First-principles data

| Compound | Case | Method | Remark | Fermi-referenced Ru 3d5/2 XPS binding energy calibrated to a single measured peak [eV] | Ru 3d5/2 BE shift from the substrate signal [eV] | Initial-state component of the Ru 3d5/2 binding energy shift with respect to the substrate line [eV] | Final-state contribution to the Ru 3d5/2 core-level shift relative to the substrate peak [eV] |
|---|---|---|---|---|---|---|---|
| Ru(0001) with 1 ML of H in fcc sites | surface Ru atom (bonded to 2 H and 9 Ru, and to O of the adsorbate; level with the adsorbate-free surface's top heavy atom; one of 3 alike) beside reacted RuO4 (turned into HO4Ru (with H from the slab, on Ru)), surface concentration Γ = 0.99 nm⁻² | r²SCAN ΔSCF on r²SCAN+rVV10 geometries | its lab check passed, but had no case like this; other products may be lower | 279.92 | -0.07 | 0.00 | -0.07 |